DFT results

Within PBEsol on r2SCAN+rVV10 geometries, a free-standing (-111) film of 6 cation layers cut from monoclinic (P21/c) HfO2 (bare, doped with 1 Al for Hf and 1 interstitial H per 44 Å² cell, dopants in the second cation layer) (remark: not checked against measurements) is found to have a dissolution energy of aluminium from α-alumina and H₂O, with monoclinic HfO₂ as by-product of 0.819 eV per Al and a change in the vacuum level difference across the slab relative to the undoped slab (surface closer to the dopants minus surface farther away) of 0.15 eV.
Within LDA on r2SCAN+rVV10 geometries, a free-standing (100) film of 6 cation layers cut from polar orthorhombic (Pca21) ZrO2 (polar axis c, 1×2 cell, bare, doped with 1 Al for Zr and 1 interstitial H per 51 Å² cell, dopants in the middle layers) (remark: not checked against measurements; the doped film is only metastable) is found to have a dissolution energy of aluminium from α-alumina and H₂O, with monoclinic ZrO₂ as by-product of 0.503 eV per Al and an absolute change in vacuum-level offset upon doping of 0.07 eV.